First-principles data

Compound, Symmetry, Method, Bulk modulus B [GPa]
Cr₇Ge, No. 200, DFT (PBEsol), 261
Bi₄Se₄I₃Br, No. 8, rVV10, 21
MgZnY₄Sc₂N₂, No. 139, DFT (PBEsol), 88
CsKGeCl₆, No. 216, MACE-MPA-0 (machine-learned potential), 9
Sc4As3N, Pm-3m, DFT (PBEsol), 104
K2SnHfSe4, P2/m, SOGGA, 39
ZrPdGa, No. 187, PET-OMat-S (machine-learned potential), 117
Cd5SSeTe3, R3m, DFT (PBEsol), 45